Q: What does HSE give for orthorhombic K3CrO4 (Fmm2, No. 42)?
A: The computed electronic band gap is 2.51 eV.